Computed values

monoclinic ZnCdSb3As (#14) by DFT (r2SCAN) -> bulk modulus 43 GPa
cubic Ga4Mg7Ba2Rb2F24 (#227) by r2SCAN, Reuss's bound at 300 K -> Reuss bulk modulus at 300 K by r2SCAN 60.1 GPa